r²SCAN+SOC run on tetragonal TaVSi(100) surface (P4/nmm), 12.3 Å thick layer finished: density of states within about 0.2 eV of the Fermi level = 0.667 states/eV per atom
WC run on tetragonal Au₃Cu₂(110) surface (I4/mmm), 6.0 Å thick layer finished: density of states within about 0.2 eV of the Fermi level = 0.315 states/eV per atom
GGA-PBEsol run on tetragonal MgLaPt(100) surface (P4/nmm), 8.4 Å thick layer finished: density of states within about 0.2 eV of the Fermi level = 0.690 states/eV per atom
r²SCAN+rVV10 run on Rh2Zn (I4/mmm), (001) surface, 16.4 Å film finished: density of states within about 0.2 eV of the Fermi level = 1.498 states/eV per atom
r2SCAN meta-GGA run on orthorhombic FeIr₃Zn₂(010) surface (Cmmm), 19.0 Å thick layer finished: density of states within about 0.2 eV of the Fermi level = 0.531 states/eV per atom, spin polarisation near the Fermi level = 2.21 %, largest spin moment on one atom = 3.404 μB
r²SCAN+SOC run on ZrAgAl (I4mm) finished: density of states within about 0.2 eV of the Fermi level = 0.433 states/eV per atom, mean Fermi velocity = 4.887 10⁵ m/s
DFT-LDA run on tetragonal La₂Sc₄Ge₃O₂(101) surface (I4/mmm), 12.6 Å thick layer finished: density of states within about 0.2 eV of the Fermi level = 0.677 states/eV per atom
GGA-PBEsol run on tetragonal ZrAu₂(110) surface (I4/mmm), 5.0 Å thick layer finished: density of states within about 0.2 eV of the Fermi level = 0.598 states/eV per atom